DFT results

Task: estimate the HSE06 hybrid DFT result for CsNaMoO4·2H2O (space group P212121).
Answer: calculated band gap 6.2 eV

Q: What does r²SCAN+rVV10 give for ordered AlSb0.5P0.5 (space group I-42d)?
A: The shear modulus is 40.7 GPa, the Young's modulus is 103 GPa, the Poisson ratio is 0.26, the density is 3.52 g/cm³, the hydrostatic bulk modulus is 72.5 GPa and the universal anisotropy index is 0.50.